First-principles data

orthorhombic Mg3Rh2P2 (Pbcm); r²SCAN; formation energy -0.78 eV/atom
tetragonal Tl2CuCdF6 (I4/mmm); r2SCAN+U; formation energy -2.10 eV/atom
orthorhombic La7As5Te (Cmcm); r2SCAN+rVV10; formation energy -1.69 eV/atom
orthorhombic Y4RhCu3 (Pmm2); r²SCAN; formation energy -0.41 eV/atom
tetragonal TaPt6In (P4/mmm); r²SCAN; formation energy -0.66 eV/atom
Ce2S5 (P42/nmc); r²SCAN; formation energy -1.74 eV/atom
orthorhombic HfIn2 (Cmcm); r²SCAN; formation energy -0.18 eV/atom
monoclinic MnGaTeO6 (C2/c); r2SCAN+U; formation energy -1.64 eV/atom